Computed values

At the PBE level, tetragonal AgScTe2 [I-42d] (at 1 GPa) shows an enthalpy relative to the P-4m2 structure of -3.12 meV/atom.
According to LDA, monoclinic aluminum tantalate (AlTaO4) [C2/c] (at 3 GPa) (remark: doubtful: it includes the strain energy of another functional's geometry) has an enthalpy relative to the P-4m2 structure of -154.1 meV/atom.
According to r²SCAN, monoclinic O4SiZr [P21/c] (at 3 GPa) (remark: doubtful: it includes the strain energy of another functional's geometry) has an enthalpy relative to the P-4m2 structure of -369.5 meV/atom.
According to LDA, monoclinic scandium tantalate (ScTaO4) [C2/c] (at 10 GPa) has an enthalpy relative to the P-4m2 structure of -42.24 meV/atom.
At the WC level, M'-LuTaO4 [P2/c] (at 5 GPa) (remark: doubtful: it includes the strain energy of another functional's geometry) shows an enthalpy relative to the P-4m2 structure of -146.3 meV/atom.
According to LAK, tetragonal YNbO4 [I41/a] (at 5 GPa) (remark: doubtful: it includes the strain energy of another functional's geometry) has an enthalpy relative to the P-4m2 structure of -267.1 meV/atom.